Formula; Space group; System; Functional; Remark; Result
Pd3IrTe6; Cm; -; DFT (r2SCAN); -; calculated band gap 0.00 eV
Al4Se4TeS; Pmm2; -3% biaxial strain in the (100) plane; mBJ; doubtful; mean electron effective mass 0.56 m_e
TaAg; P4/nmm; -; DFT (r2SCAN); -; "density of states within about 0.2 eV of the Fermi level 0.772 states/eV per atom; mean Fermi velocity 4.355 10⁵ m/s"
Sr2NiO2Br2; I4/mmm; FM state; DFT (LDA); -; net magnetic moment 0.10 μB/atom
Ru2Rh3Ag3; Pmm2; -; HSE12; -; net magnetic moment 1.03 μB/atom
ordered In0.875Ga0.125Se0.5S0.5; P3m1; -; r2SCAN+D3(BJ); -; formation energy -0.69 eV/atom
Ag4AlSnSb2; P-4m2; -; PET-MAD-S 1.6 (machine-learned potential); -; formation energy 0.15 eV/atom
Ca2NiO3Br; P4/nmm; -; optB86b-vdW; -; "density of states within about 0.4 eV of the Fermi level 0.274 states/eV per atom; spin polarisation near the Fermi level 34.56 %; largest spin moment on one atom 0.631 μB"
Co2NiGa; P4/mmm; spins up-up-down-down; DFT-PBEsol; -; net magnetic moment 0.00 μB/atom
elpasolite Cs2KAlF6; -; -; DFT (r2SCAN); -; mean electron effective mass 0.45 m_e
ordered Mg0.2Cd0.8S0.6Te0.1Se0.3; Pm; -; DFT-PBEsol; -; calculated smallest direct gap 0.663 eV
MoPd3Ni; C2/c; -; EAM (force field); -; lowest optical phonon at the zone centre (negative if imaginary) -55.38 cm⁻¹
CoPtAs; F-43m; -; DFT (r2SCAN); -; "largest spin moment on one atom 1.199 μB; Poisson's ratio (Hill average) 0.368; longitudinal speed of sound in a polycrystal 4.041 km/s; transverse speed of sound in a polycrystal 1.848 km/s; elastic Debye temperature 249.9 K"
RbBrF2; R-3m; -; MGGAC; -; mean electron effective mass 1.13 m_e
Sr2CoO2ClI; I4mm; -; hybrid DFT (HSE06); doubtful: it includes the strain energy of another functional's geometry; formation energy -2.26 eV/atom
ordered Mg0.4Cd0.6S0.2Se0.8; Imm2; -; hybrid DFT (HSE06); -; calculated band gap 2.38 eV
TiFe2Ga5; I4/mmm; -; PET-OMat-S (machine-learned potential); -; volume 14.4 Å³/atom
Nb2IrAl5; C2/m; -; DFT (r2SCAN); -; "density 6.733 g/cm³; mean distance to the nearest neighbour 2.758 Å; lattice constant a 9.792 Å; lattice constant b 5.601 Å; lattice constant c 5.515 Å; β of the conventional cell 123.2 °"
C3H9ClSi; P21/m; under 4 GPa; DD-r2SCANH; -; calculated smallest direct gap 9.632 eV
Sc2Ir3PdSi4; P-4m2; -; SevenNet-0 (machine-learned potential); -; formation energy -0.94 eV/atom
Mo4CoNi3Si4; Pm; -; DFT (r2SCAN); -; "density 8.076 g/cm³; mean distance to the nearest neighbour 2.356 Å; lattice constant a 6.011 Å; lattice constant b 3.583 Å; lattice constant c 6.980 Å; β of the conventional cell 90.24 °"
Ag6Cu; R-3; -; PET-MAD-S 1.6 (machine-learned potential); -; volume 16.6 Å³/atom
UIrAl; P-62m; -; HISS; -; calculated band gap 0.00 eV
RbKCdTe; F-43m; -; PET-MAD-S 1.6 (machine-learned potential); -; formation energy -0.74 eV/atom
YIrAgAl5; C2/m; +1% uniaxial deformation along [010]; r2SCAN+D3(BJ); -; "density of states within about 0.4 eV of the Fermi level 0.308 states/eV per atom; energy relative to the unstrained cell 0.741 meV/atom; uniaxial stress, positive in tension 1.228 GPa"
ScCsTe2O8; P-3m1; -; DFT (r2SCAN); -; volume 20.4 Å³/atom
CaAuAs; P-6m2; +1.2% uniaxial strain along [1-100]; DFT (r2SCAN); -; "reflectance at 589 nm 41.34 %; refractive index at 589 nm 3.905; extinction coefficient at 589 nm 1.603; refractive index at 193 nm 1.638; extinction coefficient at 193 nm 1.443"
HfGe3; Cmcm; -; hybrid DFT (HSE06); -; calculated band gap 0.00 eV
Ca2MnO4; I4/mmm; -; WC; not the ground state; net magnetic moment 0.43 μB/atom
GeH3Cl; Cmc21; -; HSE06+BSE; -; "binding energy of the lowest direct exciton 1.543 eV; energy of the lowest bright exciton 4.736 eV; refractive index at 589 nm with excitons 1.788"
FeCo4Ni2Pd; Pm; -; AM05; -; net magnetic moment 1.38 μB/atom
PdTl2F6; P-3m1; -; PET-MAD-S 1.6 (machine-learned potential); -; lowest optical phonon at the zone centre (negative if imaginary) 40.40 cm⁻¹